monolayer H-WTe2 on a polar monolayer of α-In2Se3-type Ga2S3, 1×1 on 1×1 cells, the polar layer strained to fit, the polar layer's dipole towards H-WTe2, which lies on its fourfold side by optB86b-vdW (remark: not checked against measurements) → valence band offset (H-WTe2's edge minus the polar layer's) 0.400 eV, valence band edge of H-WTe2 relative to the vacuum below the polar layer -6.361 eV, conduction band offset (H-WTe2's edge minus the polar layer's) -0.091 eV, conduction band edge of H-WTe2 relative to the vacuum below the polar layer -5.207 eV
1L-SnSe2 on polar 1L-In2Te3 (α-In2Se3 type), √3×√3 polar layer rotated 30° and strained to the 2×2 SnSe2 lattice, with its polarization and tetrahedrally coordinated side toward the overlayer by optB86b-vdW (remark: not checked against measurements; rough, as the gap is nearly or fully closed) → VBM energy difference ΔE_VBM (SnSe2 minus polar layer) -0.735 eV, E_VBM(SnSe2) − E_vac(below the polar layer) -6.467 eV, energy of the SnSe2 conduction band bottom minus the vacuum energy under the polar layer -5.816 eV